Computed values

r2SCAN+rVV10 run on Sn4AsTe7 in P-3m1, S substituting for Te (site 4 of 4), 1 in 21 finished: density of states N(E) averaged over approximately EF ± 0.4 eV = 0.415 states/eV per atom
r2SCAN+D3(BJ)-ATM run on Ta2W2S7Te in P1, #1, neutral point defect Va_{W} (6-fold site), 24 atoms/cell (remark: doubtful: the cell, or its vacuum, may be too small for this result) finished: density of states N(E) averaged over approximately EF ± 0.4 eV = 0.317 states/eV per atom
DFT (PBEsol) run on Ca4HfNb3N8 in R-3m, #166, neutral point defect Va_{Nb}, 32 atoms/cell (remark: doubtful: this method may have relaxed the cell to another structure than the given one) finished: density of states N(E) averaged over approximately EF ± 0.4 eV = 0.267 states/eV per atom
r2SCAN+D3(BJ) run on ScHf3N2 in P-3m1, #164, neutral point defect H_{i}, 36 atoms/cell finished: density of states N(E) averaged over approximately EF ± 0.4 eV = 0.619 states/eV per atom